Computed values

compound	symmetry	case	theory	remark	result
Cu2AlInSe4	I-4, #82	-	PBEsol	-	vt (polycrystal) 2.178 km/s; θD^el 257.0 K
K4ZnBiSb	R3m, #160	-	r²SCAN+D3(BJ)	-	highest Γ-point phonon frequency of the simulation cell 276.2 cm^-1
MgGeN2	R3m, #160	+0.5% uniaxial strain along [0001]	PET-MAD-S 1.6 (machine-learned potential)	without LO-TO splitting	maximum zone-center phonon frequency (no LO-TO splitting) 848 cm^-1
Hf3ZrGe4Sb4	I4mm, #107	-	HSE06	-	volume 21 Å³/atom
La4Pt4SbP3	Imm2, #44	-	r2SCAN	-	density 9.585 g/cm^3; average nearest-neighbour interatomic distance 2.680 angstrom; cell length a 4.294 angstrom; unit cell dimension b 16.70 angstrom; unit-cell parameter c 7.491 angstrom; average of the 3 shortest interatomic distances from the P site 2.446 angstrom
LaYP2	P4/mmm, #123	-	r2SCAN	-	volume 26 Å³/atom
TaHfS3Se	P3m1, #156	-	r²SCAN+rVV10	-	calculated energy gap 0.0 eV
Mg2NiAg	P4/mmm, #123	-	PBEsol	-	formation energy per atom -0.2 eV atom⁻¹